Computed values

According to r²SCAN, CrFePt2 in No. 119 has a mean Bader effective charge QB of Cr of 1.01 e, a mean Bader effective charge QB of Fe of 0.70 e and a mean Bader effective charge QB of Pt of -0.85 e.

According to r²SCAN, Ba2CuScO4 in No. 123 has a mean Bader effective charge QB of Ba of 1.52 e, a mean Bader effective charge QB of Cu of 0.39 e, a mean Bader effective charge QB of Sc of 2.07 e and a mean Bader effective charge QB of O of -1.37 e.

According to r2SCAN+rVV10, Ba2SiS in No. 63 has a mean Bader effective charge QB of Ba of 1.29 e, a mean Bader effective charge QB of Si of -1.11 e and a mean Bader effective charge QB of S of -1.48 e.

According to r²SCAN, TaNbNi in No. 46 has a mean Bader effective charge QB of Ta of 0.55 e, a mean Bader effective charge QB of Nb of 0.68 e and a mean Bader effective charge QB of Ni of -1.23 e.

According to r2SCAN+U, KMgFe(PO4)2 in No. 14 has a mean Bader effective charge QB of K of 0.90 e, a mean Bader effective charge QB of Mg of 1.78 e, a mean Bader effective charge QB of Fe of 2.00 e, a mean Bader effective charge QB of P of 3.88 e and a mean Bader effective charge QB of O of -1.56 e.

According to r²SCAN, Na2LiAlAs2 in No. 64 has a mean Bader effective charge QB of Na of 0.83 e, a mean Bader effective charge QB of Li of 0.86 e, a mean Bader effective charge QB of Al of 1.95 e and a mean Bader effective charge QB of As of -2.23 e.

According to r2SCAN+rVV10, Na3Bi2NpTe6 in No. 12 has a mean Bader effective charge QB of Na of 0.85 e, a mean Bader effective charge QB of Bi of 0.89 e, a mean Bader effective charge QB of Np of 1.68 e and a mean Bader effective charge QB of Te of -1.00 e.

At the r2SCAN+rVV10 level, Tl3Y2SbSe6 in C2/m shows a mean Bader effective charge QB of Tl of 0.56 e, a mean Bader effective charge QB of Y of 1.94 e, a mean Bader effective charge QB of Sb of 1.07 e and a mean Bader effective charge QB of Se of -1.11 e.

At the r²SCAN level, Y3Rh2PtSn3 in No. 189 shows a mean Bader effective charge QB of Y of 1.68 e, a mean Bader effective charge QB of Rh of -1.55 e, a mean Bader effective charge QB of Pt of -1.56 e and a mean Bader effective charge QB of Sn of -0.13 e.

According to r²SCAN, ScIrGa4Al in No. 123 has a mean Bader effective charge QB of Sc of 1.42 e, a mean Bader effective charge QB of Ir of -1.45 e, a mean Bader effective charge QB of Ga of -0.03 e and a mean Bader effective charge QB of Al of 0.17 e.

At the r²SCAN level, Mg17RhAl11 in No. 8 shows a mean Bader effective charge QB of Mg of 1.40 e, a mean Bader effective charge QB of Rh of -4.54 e and a mean Bader effective charge QB of Al of -1.75 e.

According to r²SCAN, CoNiIr in No. 12 has a mean Bader effective charge QB of Co of 0.37 e, a mean Bader effective charge QB of Ni of 0.18 e and a mean Bader effective charge QB of Ir of -0.55 e.

According to r2SCAN+rVV10, Cu2Ga2Te3S in No. 5 has a mean Bader effective charge QB of Cu of 0.30 e, a mean Bader effective charge QB of Ga of 0.82 e, a mean Bader effective charge QB of Te of -0.45 e and a mean Bader effective charge QB of S of -0.89 e.

According to r²SCAN, CuAuGa2S4 in No. 82 has a mean Bader effective charge QB of Cu of 0.55 e, a mean Bader effective charge QB of Au of 0.17 e, a mean Bader effective charge QB of Ga of 1.31 e and a mean Bader effective charge QB of S of -0.83 e.

At the r2SCAN+rVV10 level, C4H9FeN2O2S in No. 12 shows a mean Bader effective charge QB of N of 0.04 e, a mean Bader effective charge QB of H of 0.02 e, a mean Bader effective charge QB of Fe of 1.01 e, a mean Bader effective charge QB of C of -0.01 e, a mean Bader effective charge QB of O of -0.44 e and a mean Bader effective charge QB of S of -0.36 e.

According to r2SCAN+U, Cs2RbVOF5 in No. 107 has a mean Bader effective charge QB of Cs of 0.92 e, a mean Bader effective charge QB of Rb of 0.90 e, a mean Bader effective charge QB of V of 2.28 e, a mean Bader effective charge QB of O of -1.01 e and a mean Bader effective charge QB of F of -0.80 e.